Calculated properties

[r2SCAN+rVV10] PdTeI (space group P42/mmc, No. 131): Drude plasma frequency for E ∥ a = 1.23 eV, intraband plasma frequency for b-axis polarisation = 1.23 eV, ħω_p,c = 6.75 eV, largest principal plasma frequency = 6.75 eV
[r2SCAN+rVV10] Pd8Te (space group I4/mmm, No. 139): Drude plasma frequency for E ∥ a = 4.23 eV, intraband plasma frequency for b-axis polarisation = 4.23 eV, ħω_p,c = 4.67 eV, largest principal plasma frequency = 4.67 eV
[r2SCAN+rVV10] Sc3S2 (space group R-3m): Drude plasma frequency for E ∥ a = 2.58 eV, intraband plasma frequency for b-axis polarisation = 2.58 eV, ħω_p,c = 2.73 eV, largest principal plasma frequency = 2.73 eV
[r2SCAN+rVV10] Pd5InSe (space group P4/mmm): Drude plasma frequency for E ∥ a = 3.30 eV, intraband plasma frequency for b-axis polarisation = 3.30 eV, ħω_p,c = 3.63 eV, largest principal plasma frequency = 3.63 eV
[r2SCAN+rVV10] CsSn6Te8 (space group C2/m, No. 12): Drude plasma frequency for E ∥ a = 0.60 eV, intraband plasma frequency for b-axis polarisation = 2.45 eV, ħω_p,c = 2.89 eV, largest principal plasma frequency = 2.89 eV
[r2SCAN+rVV10] Hg4In5Te (space group C2/m, No. 12): Drude plasma frequency for E ∥ a = 6.56 eV, intraband plasma frequency for b-axis polarisation = 6.50 eV, ħω_p,c = 5.40 eV, largest principal plasma frequency = 6.56 eV
[r2SCAN+rVV10] Pd2In3 (space group P-3m1, No. 164): Drude plasma frequency for E ∥ a = 6.26 eV, intraband plasma frequency for b-axis polarisation = 6.26 eV, ħω_p,c = 4.82 eV, largest principal plasma frequency = 6.26 eV
[r2SCAN+rVV10] Cs2BiHgBr6 (space group Fm-3m, No. 225): Drude plasma frequency for E ∥ a = 2.49 eV, intraband plasma frequency for b-axis polarisation = 2.49 eV, ħω_p,c = 2.49 eV, largest principal plasma frequency = 2.49 eV
[r2SCAN+rVV10] Li2Pt2Sn (space group P-3m1, No. 164): Drude plasma frequency for E ∥ a = 7.62 eV, intraband plasma frequency for b-axis polarisation = 7.62 eV, ħω_p,c = 2.92 eV, largest principal plasma frequency = 7.62 eV
[r2SCAN+rVV10] TiTaSe (space group P4/nmm, No. 129): Drude plasma frequency for E ∥ a = 4.43 eV, intraband plasma frequency for b-axis polarisation = 4.43 eV, ħω_p,c = 1.14 eV, largest principal plasma frequency = 4.43 eV
[r2SCAN+rVV10] MgTc (space group Pm-3m, No. 221): Drude plasma frequency for E ∥ a = 6.34 eV, intraband plasma frequency for b-axis polarisation = 6.34 eV, ħω_p,c = 6.34 eV, largest principal plasma frequency = 6.34 eV
[r2SCAN+rVV10] Ta2Se3 (space group P21/m, No. 11): Drude plasma frequency for E ∥ a = 1.65 eV, intraband plasma frequency for b-axis polarisation = 2.93 eV, ħω_p,c = 1.45 eV, largest principal plasma frequency = 2.93 eV
[r2SCAN+rVV10] LiAu2Ga2 (space group Pmmn, No. 59): Drude plasma frequency for E ∥ a = 8.10 eV, intraband plasma frequency for b-axis polarisation = 7.19 eV, ħω_p,c = 5.79 eV, largest principal plasma frequency = 8.10 eV
[r2SCAN+rVV10] BaIn (space group Cmcm, No. 63): Drude plasma frequency for E ∥ a = 1.89 eV, intraband plasma frequency for b-axis polarisation = 1.98 eV, ħω_p,c = 2.12 eV, largest principal plasma frequency = 2.12 eV
[r2SCAN+rVV10] Ni6SbTe2 (space group I4mm, No. 107): Drude plasma frequency for E ∥ a = 4.38 eV, intraband plasma frequency for b-axis polarisation = 4.38 eV, ħω_p,c = 1.75 eV, largest principal plasma frequency = 4.38 eV
[r2SCAN+rVV10] Ge2Se3 (space group R-3m, No. 166): Drude plasma frequency for E ∥ a = 4.19 eV, intraband plasma frequency for b-axis polarisation = 4.19 eV, ħω_p,c = 2.79 eV, largest principal plasma frequency = 4.19 eV